DFT results

Compound, Symmetry, Method, Undoped Seebeck coefficient (900 K) [μV/K]
ordered YAgTe0.5Se1.5, Cm, HSE06 + SOC, -13